{"formula": "Mg2PtSi2", "sg": "C2/m", "xc": "DFT (r2SCAN)", "reflectance (450 nm) [%]": 48, "reflectance (550 nm) [%]": 49, "reflectance (633 nm) [%]": 48, "reflectance (650 nm) [%]": 49}
{"formula": "K4Na2TeO6", "sg": "P2_1/c", "xc": "DFT (r2SCAN)", "shear modulus [GPa]": 27.9, "Young's modulus [GPa]": 71.6, "Poisson ratio": 0.28, "density [g/cm³]": 3.54, "hydrostatic bulk modulus [GPa]": 53.5, "universal anisotropy index": 0.50}
{"formula": "Ba3Lu4O9", "sg": "R3", "xc": "DFT (r2SCAN)", "gap slope with pressure [meV/GPa]": 18.4, "theoretical gap slope with log volume [eV]": -2.21, "theoretical least direct gap slope with log volume [eV]": -2.21, "hydrostatic bulk modulus [GPa]": 120}
{"formula": "LaPt4Au", "sg": "F-43m", "xc": "DFT (r2SCAN)", "remark": "metallic, and in good metals electrons carry most of the heat", "bulk over shear modulus": 2.68, "longitudinal sound speed [km/s]": 3.98, "transverse sound speed [km/s]": 1.99, "mean sound speed [km/s]": 2.23, "Debye temperature [K]": 251, "minimum lattice thermal conductivity [W/(m K)]": 0.63}
{"formula": "SeAt", "sg": "P-1", "xc": "r²SCAN+rVV10", "theoretical least direct gap [eV]": 1.14, "theoretical band gap with spin-orbit coupling [eV]": 1.03, "theoretical least direct gap with spin-orbit coupling [eV]": 1.13}
{"formula": "Na3Sr(BO3)2", "sg": "P-3m1", "xc": "DFT (r2SCAN)", "mean Bader basin volume (Na) [Å³]": 9.4, "mean Bader basin volume (Sr) [Å³]": 17.7, "mean Bader basin volume (B) [Å³]": 1.7, "mean Bader basin volume (O) [Å³]": 19.3}
{"formula": "Ca2InBi3", "sg": "C2/c", "xc": "r²SCAN+rVV10", "nearest neighbours (Bi–Bi) [Å]": 3.17, "nearest neighbours (In–Bi) [Å]": 3.19, "nearest neighbours (Ca–Bi) [Å]": 3.20}
{"formula": "Tl3CuCd2F9", "sg": "C2/m", "xc": "r²SCAN+U", "energy above hull [meV/atom]": 9, "density [g/cm³]": 7.47, "formation energy with spin-orbit coupling [eV/atom]": -2.112}
{"formula": "AcZnI", "sg": "P-3m1", "xc": "r²SCAN+rVV10", "nearest neighbours (Zn–Zn) [Å]": 2.61, "nearest neighbours (Zn–Ac) [Å]": 3.29, "nearest neighbours (Ac–I) [Å]": 3.43}
{"formula": "Y2IrAl4Ge2", "sg": "I4/mmm", "xc": "DFT (r2SCAN)", "mean Bader charge (Y) [e]": 1.56, "mean Bader charge (Ir) [e]": -5.41, "mean Bader charge (Al) [e]": 1.67, "mean Bader charge (Ge) [e]": -2.19}
{"formula": "LiDySe2", "sg": "R-3m", "xc": "DFT (r2SCAN)", "mean Bader basin volume (Li) [Å³]": 4.1, "mean Bader basin volume (Dy) [Å³]": 16.1, "mean Bader basin volume (Se) [Å³]": 36.0}
{"formula": "CeMoO4Cl", "sg": "P2_1/c", "xc": "r²SCAN+U", "field gradient Vzz (Mo) [×10²¹ V/m²]": 9.29, "field gradient's asymmetry (Mo)": 0.13, "quadrupole coupling size (Mo) [MHz]": 4.94, "highest NQR line (Mo) [MHz]": 1.48, "field gradient Vzz (Cl) [×10²¹ V/m²]": -3.37, "field gradient's asymmetry (Cl)": 0.73}